Computed values

Compound	System	Method	Remark	C_Q(¹⁷O) [MHz]
a-InGaZnO4 obtained at a quenching rate of 270 K ps⁻¹	O atom (bonded to 1 In, 1 Ga and 2 Zn; 3.35 Å from the defect) at interstitial H (charge -1; as a hydroxyl; nearest metals Ga at 2.2 Å, In at 2.6 Å, In at 2.6 Å, Zn at 2.9 Å and In at 3.4 Å)	HSE06 on r2SCAN geometries	such values missed their lab check; a learned potential made the glass; it may ionize in a larger cell; metals trap two of the electrons, and in HSE06 such forms are almost never as stable as charge +1	-2.55